Calculated properties

## La3Se4 (R-3m, no. 166)
r2SCAN+rVV10 results
B_0: 33 GPa

## Cu3FeC6N6 (P-31m, no. 162), in the FeAg3C6N6 lattice
DFT-PBEsol results
magnetic moment: 0.06 μB/atom

## VCa2O4 (I-42d, no. 122), opposite spins on successive (001) layers
DFT-PBEsol results
strong-absorption onset (α = 10 μm⁻¹): 4.007 eV
reflectivity R(λ = 589 nm): 12.17 %
589 nm refractive index: 2.071
k at 589 nm: 0.024
193 nm refractive index: 1.993
k at 193 nm: 1.068

## PtMg2O4 (Cmmm, no. 65)
DFT (LDA) results
remark: doubtful
CBM effective mass: 0.88 m_0

## Ta2CN (P4/mmm, no. 123)
MACE-MPA-0 (machine-learned potential) results
average volume per atom: 11.0 A^3/atom

## ZnHg4Se4Te (Imm2, no. 44), biaxially strained by +2% in the (001) plane, cell otherwise fixed
DFT-r2SCAN results
E_strain: 7.231 meV atom⁻¹
mean biaxial stress (tension positive): 1.927 GPa

## Hf2Ge (I4/mcm, no. 140), -1.6% (110) biaxial strain
EV93 results
electronic DOS in a window of about ±0.2 eV centered on the Fermi energy: 0.381 states/eV per atom

## HfLi2F6 (P-31m, no. 162)
DFT-PBEsol results
Hill shear modulus: 37.57 GPa
Hill-averaged Young's modulus: 93.37 GPa
c11: 99.33 GPa
c12: 30.12 GPa
c13: 43.01 GPa

## Mo2Ge (P-31m, no. 162)
LAK results
remark: doubtful: it includes the strain energy of another functional's geometry
formation energy from the elements: 0.41 eV atom⁻¹

## ZnCd4S5 (R3m, no. 160)
DFT-r2SCAN results
cell length a: 4.081 Å
c-axis lattice parameter: 50.41 Å
mass per unit volume: 4.627 g/cc
avg. NN distance r_NN: 2.480 Å

## TlCdSbS (R3m, no. 160)
DFT-r2SCAN results
formation energy from the elements: -0.25 eV atom⁻¹

## FeLuNSe (P4/mmm, no. 123)
DFT-PBEsol results
remark: not the ground state
formation energy from the elements: -0.57 eV atom⁻¹